Computed values

ordered Sc0.5Al0.5N [I4_1/amd, #141], (001) in-plane biaxial strain of +1.6%, no out-of-plane cell relaxation; SevenNet-0 (machine-learned potential); energy relative to the unstrained cell 8.223 meV/atom; mean in-plane stress, positive in tension 7.700 GPa
MgZnO2 [P4/mmm], +2% biaxial strain in the (001) plane; r2SCAN; energy relative to the unstrained cell 6.242 meV/atom; mean in-plane stress, positive in tension 5.154 GPa
SnGe2Si3N8 [Pm, #6], -2% axial strain in the [001] direction; PBE; energy relative to the unstrained cell 3.340 meV/atom; uniaxial stress, positive in tension -4.321 GPa
ordered In0.5Ga0.5P [P3m1, #156], biaxial ε∥ = +4.5%, (0001) plane; r2SCAN; energy relative to the unstrained cell 43.75 meV/atom; mean in-plane stress, positive in tension 6.343 GPa
TiTaAl6 [Cmmm, #65], biaxial ε∥ = -1%, (001) plane; PET-MAD-S 1.6 (machine-learned potential); energy relative to the unstrained cell 2.769 meV/atom; mean in-plane stress, positive in tension -2.965 GPa
ordered ZnS0.8Se0.2 [R3m, #160], +0.5% axial strain in the [1-100] direction; Stillinger-Weber (force field); energy relative to the unstrained cell 0.116 meV/atom; uniaxial stress, positive in tension 0.379 GPa
ordered W0.5Mo0.5N [P3m1, #156], (10-10) in-plane biaxial strain of +3%, no out-of-plane cell relaxation; LDA; energy relative to the unstrained cell 47.93 meV/atom; mean in-plane stress, positive in tension 21.04 GPa
Ba4PbTi5O15 [P4/mmm, #123], biaxial ε∥ = +2.25%, (001) plane; PET-MAD-S 1.6 (machine-learned potential); energy relative to the unstrained cell 12.30 meV/atom; mean in-plane stress, positive in tension 6.667 GPa
In3GaSe2S2 [R3m, #160], biaxial ε∥ = +2.4%, (0001) plane; MACE-MPA-0+D3(BJ) (machine-learned potential); energy relative to the unstrained cell 9.472 meV/atom; mean in-plane stress, positive in tension 2.214 GPa
orthorhombic magnesium silicon nitride [Pna2_1, #33], +2.4% axial strain in the [010] direction; r2SCAN; energy relative to the unstrained cell 4.240 meV/atom; uniaxial stress, positive in tension 5.290 GPa
NbTiV2Si4 [Pmmm], +2% biaxial strain in the (010) plane; PBEsol (remark: doubtful); energy relative to the unstrained cell 10.35 meV/atom
CdZnIn4O8 [F-43m, #216], +0.75% axial strain in the [001] direction; PBE; energy relative to the unstrained cell 0.214 meV/atom; uniaxial stress, positive in tension 0.734 GPa
Hf2NbO6 [P-3m1], -1.5% uniaxial strain along [1-100]; PET-OMAD-S (machine-learned potential); energy relative to the unstrained cell 1.644 meV/atom; uniaxial stress, positive in tension -3.399 GPa
L11 CoPt [R-3m, #166], -3% axial strain in the [0001] direction; MEAM (force field); energy relative to the unstrained cell 9.122 meV/atom; uniaxial stress, positive in tension -7.041 GPa
L12 Fe3Ni [Pm-3m], -2.4% biaxial strain in the (111) plane; EAM (force field); energy relative to the unstrained cell 23.07 meV/atom; mean in-plane stress, positive in tension -16.28 GPa
Ba2ZrPbO6 [Fm-3m, #225], (001) in-plane biaxial strain of -3%, no out-of-plane cell relaxation; PBE; energy relative to the unstrained cell 30.77 meV/atom; mean in-plane stress, positive in tension -11.23 GPa